Calculated properties

When RbKHgP (#186) is calculated with PBEsol, the formation energy is -0.12 eV/atom.